formula & space group & case & theory & electron work function [eV] \\
\hline
(0 0 1) ThRuSi$_{2}$ surface & P2$_{1}$/m & - & r2SCAN & 4.5 \\
CaNiIn2 & Cmcm & (010) surface, no spin & r2SCAN & 2.8 \\
ScMn6Ge6 & P6/mmm & (10-11) surface & r2SCAN & 4.6 \\
(20$\bar{2}$1) Li$_{2}$Pd surface & P6/mmm & - & r2SCAN & 3.1 \\